Simulation summary

titanium niobium carbide TiNb2C2 (C2/c), (110) surface, 17.8 Å thick by PET-MAD-S 1.6 (machine-learned potential) => specific surface energy 3.29 J/m2
NbRh (P4/mmm), (101) surface, 11.4 Å film by HSE06 (remark: doubtful: it includes the strain energy of another functional's geometry) => specific surface energy 2.25 J/m2
Ga2O3 (Pbcn), (010) surface, 5.0 Å film by r²SCAN+D3(BJ)-ATM => specific surface energy 1.79 J/m2
Ti4BiN2S (11-20) (P-6m2), 8.0 Å thick by r²SCAN => specific surface energy 1.42 J/m2
ZnAs2 (P43212), (001) surface, 4.8 Å film by PBEsol => specific surface energy 0.44 J/m2
gold tin antimonide AuSn3Sb (P2_1/c), (001) surface, 12.0 Å thick by HISS (remark: doubtful: it includes the strain energy of another functional's geometry) => specific surface energy 0.37 J/m2
Sc-Zr-Ag compound Sc4ZrAg (P4/mmm), (110) surface, 9.0 Å thick by PBEsol => specific surface energy 1.25 J/m2
Mg2Cd2HgTe5 (Imm2), (100) surface, 6.9 Å film by r²SCAN => specific surface energy 0.31 J/m2